{"formula": "copper indium telluride (11-20)", "sg": "#156", "case": "6.6 Å film", "xc": "RPBE", "remark": "doubtful: it includes the strain energy of another functional's geometry", "surface energy [J/m²]": 0.1}
{"formula": "CSi3 (11-20)", "sg": "#156", "case": "8.4 Å film", "xc": "DFT (PBEsol)", "surface energy [J/m²]": 0.7}
{"formula": "rhombohedral bismuth (0001)", "case": "3.9 Å film", "xc": "DFT (PBEsol)", "surface energy [J/m²]": 0.2, "observed": "Bi (phase not stated): mean surface energy = 0.55 J/m² (523 K, approximate value)"}
{"formula": "C40 niobium disilicide (0001)", "case": "10.9 Å film", "xc": "DFT (LDA)", "remark": "doubtful: it includes the strain energy of another functional's geometry", "surface energy [J/m²]": 2.6}
{"formula": "AuCuSn2", "sg": "Imm2", "case": "(010) surface, 10.5 Å film", "xc": "PET-OMat-S (machine-learned potential)", "surface energy [J/m²]": 0.9}
{"formula": "BNbO4", "sg": "I41/amd", "case": "(110) surface, 4.4 Å film", "xc": "DFT (PBE)", "remark": "doubtful: it includes the strain energy of another functional's geometry", "surface energy [J/m²]": 1.1}
{"formula": "cadmium oxide (110)", "sg": "#225", "case": "10.0 Å film", "xc": "PET-OMAD-S (machine-learned potential)", "surface energy [J/m²]": 1.3, "observed": "CdO (Fm-3m): mean surface energy = 0.5 J/m² (rough surface enthalpy from heat of dissolution of powder, heat of solution calorimetry)"}
{"formula": "orthorhombic dicalcium stannide (001)", "case": "9.6 Å film", "xc": "DFT (r2SCAN)", "remark": "doubtful: it includes the strain energy of another functional's geometry", "surface energy [J/m²]": 1.1}
{"formula": "BaSnF6", "sg": "R-3", "case": "(11-20) surface, 3.8 Å film", "xc": "PET-OMat-S (machine-learned potential)", "surface energy [J/m²]": 0.2}
{"formula": "CaCO (100)", "sg": "#107", "case": "9.0 Å film", "xc": "DFT (PBE)", "remark": "doubtful: it includes the strain energy of another functional's geometry", "surface energy [J/m²]": 0.5}
{"formula": "PtNiGeSi", "sg": "P21", "case": "(100) surface, 4.9 Å film", "xc": "AM05", "remark": "doubtful: it includes the strain energy of another functional's geometry", "surface energy [J/m²]": 0.9}
{"formula": "ordered Cd0.5Zn0.5O (100)", "sg": "#31", "case": "8.5 Å film", "xc": "DFT (PBEsol)", "surface energy [J/m²]": 0.8}
{"formula": "alpha-NaFeO2", "sg": "R-3m", "case": "(11-20) surface, 4.6 Å film", "xc": "DFT (r2SCAN)", "remark": "not the ground state; doubtful: it includes the strain energy of another functional's geometry", "surface energy [J/m²]": 1.2}
{"formula": "TiPtSi2 (100)", "sg": "#31", "case": "8.0 Å film", "xc": "SevenNet-l3i5 (machine-learned potential)", "surface energy [J/m²]": 1.0}
{"formula": "Cu2Sb-type MnAlGe", "sg": "P4/nmm", "case": "(100) surface, 7.7 Å film", "xc": "DFT (PBEsol)", "surface energy [J/m²]": 1.7}
{"formula": "PtCuSn2 (010)", "sg": "#58", "case": "3.6 Å film", "xc": "MACE-MPA-0 (machine-learned potential)", "surface energy [J/m²]": 0.7}